Calculated properties

Within r²SCAN, La<sub>2</sub>Co<sub>2</sub>SiC (Immm, No. 71) is found to have an electrons per atom (filled shells, Si 3p) of 3.1, a band centre from the Fermi level (filled shells, Si 3p) of -2.98 eV, an electrons per atom (filled shells, C 2p) of 3.2 and a band centre from the Fermi level (filled shells, C 2p) of -3.77 eV.